At the r²SCAN level, trigonal InAl2NAs2 [P3m1] shows a theoretical band gap of 0.0 eV.
According to GGA-PBEsol, monoclinic Sr2SnSbP [Cm] (remark: doubtful: the gap is so narrow that the bands may be crossed or inverted) has a theoretical band gap of 0.1 eV.
According to HSE, a monoclinic BaCuSbSe3(010) slab [P21/m] (film 8.2 angstroms in thickness) has a theoretical band gap of 1.8 eV.
According to HSE06+D3(BJ), Zr2TaS6 [C2/m] has a theoretical band gap of 0.0 eV.
At the r²SCAN level, a (001) slab of TiCo (around 8 Å in thickness) shows a theoretical band gap of 0.0 eV.
According to HSE03, AgAuIn4 [I422] has a theoretical band gap of 0.0 eV.
At the HSE level, the (11-20) surface of AlB3N4 [R3m] (4.0 Å film) shows a theoretical band gap of 2.1 eV.
According to vdW-DF2, monoclinic Co8Pt3 [C2/m] has a theoretical band gap of 0.0 eV.
According to GAM, a tetragonal Y2Sb(100) slab [P4/nmm] (film 11.0 angstroms in thickness) has a theoretical band gap of 0.0 eV.
According to HSE, Cr2Pd4AgAu [I4/mmm] has a theoretical band gap of 0.0 eV.
At the GGA-PBEsol level, the (110) surface of B2 VRu [Pm-3m] (6.3 Å film) shows a theoretical band gap of 0.0 eV. Experimentally, bulk VRu (CsCl type, Pm-3m) has a band gap of 0 eV (a metal, no gap).
At the HSE level, trigonal Li2TeF6 [P312] shows a theoretical band gap of 4.6 eV.
According to GGA-PBEsol, tetragonal LaPd4In2 [I4/mmm] has a theoretical band gap of 0.0 eV.
According to DFT-LDA, a tetragonal Hf2RuRh(110) slab [P4/mmm] (film 4.5 angstroms in thickness) has a theoretical band gap of 0.0 eV.
At the HSE06+D3 level, triclinic Au4As4Se3S [P1] shows a theoretical band gap of 0.9 eV.
At the HSEsol level, a tetragonal Sc5Sb4S(100) slab [I4/mmm] (film 4.0 angstroms in thickness) shows a theoretical band gap of 0.0 eV.
At the r²SCAN level, a tetragonal Pd5Ag4Zn(110) slab [P4/mmm] (film 4.0 angstroms in thickness) shows a theoretical band gap of 0.0 eV.
At the HSE level, a (100) film of AuCu2In4 (about 11 Å thick (on the ordered crystal's own axes)) shows a theoretical band gap of 0.0 eV.
At the AM05 level, trigonal Ni2In3 [P-3m1] shows a theoretical band gap of 0.0 eV.
According to rev-vdW-DF2, a (100) film of WRh2Co (about 8 Å thick ({0001} on the underlying hexagonal axes), with Ir for the outermost Co) has a theoretical band gap of 0.0 eV.
According to GGA-PBEsol, a hexagonal LiBaP(11-20) slab [P-6m2] (film 17.5 angstroms in thickness) has a theoretical band gap of 0.6 eV.
At the r²SCAN level, W2MoPd [P4/nmm] shows a theoretical band gap of 0.0 eV.
At the r²SCAN level, RhNi2Pt2 [C2/m] shows a theoretical band gap of 0.0 eV.
At the HSE level, tetragonal MgLaIrSi2 [I-4m2] shows a theoretical band gap of 0.0 eV.